Compound; Symmetry; System; Method; Remark; Result
YNi2Al2; I4/mmm; (100) surface, 8.1 Å film; LDA; -; electronic density of states near the Fermi level (within about 0.2 eV) 0.723 states/eV per atom
hexagonal CaLaPd4Ga2; P-6m2; -; r2SCAN+SOC; -; electronic density of states near the Fermi level (within about 0.2 eV) 0.479 states/eV per atom
(100)-oriented tetragonal TmFe4Si2 surface; P4_2/mnm; 6.9 Å film; PBEsol; -; "electronic density of states near the Fermi level (within about 0.2 eV) 2.021 states/eV per atom; spin polarization P close to the Fermi level -61.64 %; maximum site-projected spin moment 1.853 μB"
(001)-oriented monoclinic Zr5S2 surface; C2/c; 15.9 Å film; r2SCAN+SOC; -; electronic density of states near the Fermi level (within about 0.2 eV) 0.738 states/eV per atom
(100)-oriented monoclinic VTaC2 surface; C2/m; 6.5 Å film; r²SCAN; -; electronic density of states near the Fermi level (within about 0.2 eV) 0.472 states/eV per atom
Ta2Nb5; -; (0001) film, about 13 Å thick ({111} on the underlying cubic axes); MS-B86bl; -; electronic density of states near the Fermi level (within about 0.2 eV) 1.200 states/eV per atom
SrMoNiP2; I-4m2; -; HSE06; doubtful: a missing or small moment may come from starting with too little spin, or none; electronic density of states near the Fermi level (within about 0.2 eV) 0.304 states/eV per atom
LaAl2C2; P-3m1; (10-11) surface, 5.5 Å film; vdW-DF3-opt1; -; electronic density of states near the Fermi level (within about 0.2 eV) 0.439 states/eV per atom
(110)-oriented tetragonal Ti2WAl surface; P4/mmm; 4.6 Å film; HSE06; -; electronic density of states near the Fermi level (within about 0.2 eV) 0.773 states/eV per atom
hexagonal MgGdAg; P-62m; -; LDA (VWN); not the ground state; "electronic density of states near the Fermi level (within about 0.2 eV) 1.172 states/eV per atom; spin polarization P close to the Fermi level -17.13 %; maximum site-projected spin moment 6.973 μB"
Ca2RhF8; C2/m; (001) surface, 12.7 Å film; PBEsol; -; "electronic density of states near the Fermi level (within about 0.2 eV) 0.567 states/eV per atom; maximum site-projected spin moment 0.600 μB"
Ta3Nb2VC6; C2/m; (010) surface, 9.3 Å film; BEEF-vdW; -; electronic density of states near the Fermi level (within about 0.2 eV) 0.428 states/eV per atom
monoclinic TaW4S8Se2; Cm; 2D sheet, 2 layers; r2SCAN+D3(BJ); -; electronic density of states near the Fermi level (within about 0.2 eV) 0.232 states/eV per atom
Co4CuSe8; F-43m; (001) surface, 9.8 Å film; PBEsol; -; electronic density of states near the Fermi level (within about 0.2 eV) 0.715 states/eV per atom
(100)-oriented orthorhombic NbWMo4 surface; Cmm2; 6.3 Å film; r2SCAN+SOC; -; electronic density of states near the Fermi level (within about 0.2 eV) 0.925 states/eV per atom
(110)-oriented monoclinic Hf6N5 surface; C2/m; 13.7 Å film; AM05; -; electronic density of states near the Fermi level (within about 0.2 eV) 0.407 states/eV per atom